BN, (110) film, about 9 Å thick, with Al for the outermost B by HSE06@PBE → EA 2.39 eV